Crystal & Case & Method & Remark & Result \\
\hline
amorphous In-Ga mixed oxide with a molar In-to-Ga ratio of 3:1 & In atom (with a share of the trapped electrons; neighbours O at 2.14, 2.17, 2.19 and 2.22 Å; nearest metal In at 2.71 Å; 3.7 Å from the defect) at an O vacancy holding one H (charge -1; as H on metal; the missing O was bonded to 2 In and 2 Ga; nearest metals Ga at 2.0 Å, In at 2.2 Å, In at 2.4 Å, Ga at 2.5 Å and Ga at 3.3 Å) & r2SCAN & such values missed their lab check, which had only other elements; a learned potential made the glass; it may ionize in a larger cell; metals trap two of the electrons, and in HSE06 such forms are almost never as stable as charge +1; includes a lasting rearrangement of the glass; the sign means little, as η is near 1 & nuclear quadrupole interaction constant C_Q(¹¹⁵In) 227 MHz; quadrupolar asymmetry parameter η$_{Q}$ 0.96 \\
bilayer of WSSe (Se-W-S from the bottom) on MoSSe (Se-Mo-S from the bottom) in AbA AcA stacking & stacking sequence read from the bottom up, capital letters denote anions, lattice-matched by strain & HSE06-D3(BJ) on r2SCAN+rVV10 geometries & not checked against measurements & electrostatic potential step Δφ across the slab (vacuum above minus below) -1487.0 mV \\
the aqueous equilibrium [MoO4]²⁻ + C4H6O5 ⇌ [MoO2(C4H3O5)(OH)]²⁻ + H2O & ligand, in any protonation state: L-malate & PBE0-D3(BJ)/SMD//B3LYP-D4 with no outer waters & not checked against measurements, and ωB97M-V/SMD's mean absolute error on binding constants is 8.1 log units & log K at 25 °C 9.6 \\
the gas-phase dissociative electron attachment e⁻ + SnHBr3 → SnHBr2⁻ + Br & - & ωB97M-V//ωB97X-D3(BJ) & not checked against measurements & minimum energy thermochemically required for the reaction at 0 K -0.21 eV \\
Si–Sn bond cleavage in SiH$_{2}$(OH)-SnH$_{3}$ (a cluster model of SiGeSn) by OH⁻ in aqueous solution & 3 added explicit waters, c(etchant) = 1 mol/L, along the associative path & ωB97M-V/C-PCM//B3LYP-D4 & this method missed its lab check & ΔG(separated reactants → product complex) at 25 °C -84.3 kJ/mol \\
gas-phase reaction Al(CH2CHCH2)Cl2 → Al(CH2CHCH2)Cl + Cl & - & PBE0-D3(BJ) & not checked against measurements & enthalpy of reaction at 298 K 463.9 kJ/mol; entropy change on reaction at a temperature of 298 K and a pressure of 1 bar 121 J/(mol K) \\
conversion of the ring species cyclo[CH$_{2}$CHCHCHCHCHCHCH]* to cyclo[CHCHCHCHCHCHCHCH]* with release of H* onto Cu(111) & - & harmonic transition-state theory on rev-vdW-DF2 & this method missed its lab check on barriers & log10 k$_{fwd}$ (s⁻¹) at 200 °C 6.2; log10 k$_{fwd}$ (s⁻¹) at 300 °C 7.5; log10 k$_{fwd}$ (s⁻¹) at 400 °C 8.5; log10 of the site-normalized backward rate constant in s⁻¹ at unit coverages, 300 °C 5.3 \\
O vacancy in amorphous In–Ga–O with a cation ratio In:Ga of 1:1 & sample #5 (180 atoms), Fermi level at the CBM, relative to ½O$_{2}$ & HISS & a learned potential made the glass; not checked against measurements & lowest defect formation energy over all sites, charge state +2 3.37 eV; lowest defect formation energy over all sites, charge state 0 3.01 eV \\
Σ = 25 [001] symmetrical tilt boundary with a (710) boundary plane in b.c.c. tungsten & - & RPBE & not checked against measurements & work of separation 5.47 J m-2 \\
gaseous SnF(OH)2 & name: fluorodihydroxotin & ωB97X-D3(BJ) & - & Hirshfeld charge q(Sn) 0.68 e; Hirshfeld charge q(F) -0.31 e; q$_{Hirshfeld}$ per OH ligand -0.18 e; Hirshfeld spin on Sn 0.61; Hirshfeld spin on F 0.08; integrated spin density per hydroxyl ligand (Hirshfeld partitioning) 0.16 \\
reaction Al(N(CH3)2)2(EtCp)* → Al(N(CH3)2)(EtCp)* + N(CH3)2* on Al/Ir-terminated IrAl(110) & - & RPBE//rev-vdW-DF2 & this method puts whole depositions too far uphill & ΔE$_{rxn}$ (species adsorbed separately) -0.23 eV \\
(100) surface of δ-ZnCl$_{2}$ & top Zn atom (originally bonded to 4 Cl) carrying 2 CO, 1.82 nm^2 surface supercell & r2SCAN+rVV10 & a state may be metastable & Zn Bader charge 1.24 e; combined Bader charge of the ligands 0.05 e; Zn atom outward displacement 0.65 Å; d$_{min}$(Zn–surface) 2.29 Å; number of bonds anchoring the zinc atom to the surface that remain 3 \\
gas-phase reaction RuCpCl(CO)2 → RuCpCl(CO) + CO & - & a collision-limit estimate on CCSD(T)//PBE0-D3(BJ) & not checked against measurements & log₁₀ of the upper-bound high-pressure-limit rate coefficient in s⁻¹ at 200 °C 2.1; log₁₀ of the upper-bound high-pressure-limit rate coefficient in s⁻¹ at 300 °C 4.9; log₁₀ of the upper-bound high-pressure-limit rate coefficient in s⁻¹ at 400 °C 6.8 \\
formation of [Ru(C$_{6}$H$_{15}$NO$_{3}$)(H$_{2}$O)$_{3}$]³⁺ from [Ru(H$_{2}$O)$_{6}$]³⁺ and C$_{6}$H$_{15}$NO$_{3}$ in aqueous solution with release of 3 H$_{2}$O & ligand, in any protonation state: triethanolamine & r2SCAN-D4/SMD//B3LYP-D4 with no outer waters & the same calculation in ωB97M-V/SMD missed its lab check; the method's mean absolute error on like measurements is 8.8 log units & log K for binding at 25 °C 20.9 \\
CH$_{2}$* → CH* + H* on the Si-terminated C54-TiSi$_{2}$(111) surface & - & r2SCAN+rVV10//rev-vdW-DF2 & not checked against measurements & ΔE$_{rxn}$ (species adsorbed separately) -0.03 eV \\
Mo-substituted IrSi(011) (Si-terminated, one Si → Mo, site depth 4.5 Å) & unit cell with b < a < c & r2SCAN+rVV10 on rescaled rev-vdW-DF2 geometries & the same calculation in rev-vdW-DF2 missed its lab check on pure metals; a whole plane shifted sideways, so it may depend on the slab's size & E$_{sub}$ (Mo replacing Si, solid Mo and Si as references) 2.26 eV \\